| Compound | System | Method | Remark | E_B(C 1s) (adsorbate-free surface E_vac = 0, calibrated to one experimental line) [eV] |
|---|---|---|---|---|
| bare Si0.5Ge0.5(100) in the p(2×2) buckled-dimer reconstruction | C atom (bonded to F and 2 C; one of 2 alike) of intact adsorbed hexafluorobutadiene, areal coverage of 0.82 per square nanometer | PBEsol ΔSCF on r2SCAN+rVV10 geometries | its lab check passed, but had no case like this; one random arrangement of the alloy; less sure, as electrons probably drifted into a level that the hole pulls down | 291.85 |